Simulation summary

Task: estimate the HSE06 result for orthorhombic Hg2CuLa (space group Cmcm, no. 63).
Answer: ΔHf -0.36 eV per atom